An atomically thin sheet of MoSeTe (uniaxial strain of +3% parallel to the shortest primitive vector) was studied in DFT-PBE, where its nearest-neighbor distance averaged over all atoms equals 2.603 Å, its distance between the outermost atomic planes equals 3.450 Å, its shortest Se–X distance (X in the first shell) equals 2.550 Å, its longest Se bond length in the first coordination shell equals 2.575 Å and its transverse in-plane strain ε_trans equals -0.716 %. Within DFT-PBE, tetragonal CrN₂Ti [P4/mmm, no. 123] (at the lattice parameters of CrZrN₂) is found to have a nearest-neighbor distance averaged over all atoms of 2.203 Å and a mean bond length between the Ti site and its 6 nearest neighbours of 2.217 Å.